Computed values

## MgNi6As2P2 (No. 38)
DFT (LDA) results
theoretical bandgap energy: 0.0 eV

## IrSbP (No. 14), (010)-oriented surface, 6.2 Å film
sX-LDA results
theoretical bandgap energy: 0.7 eV

## InAl4As2Sb3 (No. 8)
DFT (r2SCAN) results
remark: doubtful: the gap is so narrow that the bands may be crossed or inverted
theoretical bandgap energy: 0.1 eV

## Ge4SSe2Te (Pm), sheet, 2 layers
hybrid DFT (HSE06) results
theoretical bandgap energy: 1.6 eV

## PdTl2Br2Cl4 (No. 139), (101)-oriented surface, 11.3 Å film
r²SCAN+rVV10 results
theoretical bandgap energy: 1.2 eV

## Ca2Mg4Zn, thin (0001)-oriented layer, about 15 Å thick (on the ordered crystal's own axes), with Ag for the outermost Mg
hybrid DFT (HSE06) results
theoretical bandgap energy: 0.0 eV

## Mo3S2Se4 (No. 8)
rev-vdW-DF2 results
theoretical bandgap energy: 0.8 eV

## Zr4NiGa (I422), (100) surface, 6.7 Å film
hybrid DFT (HSE06) results
theoretical bandgap energy: 0.0 eV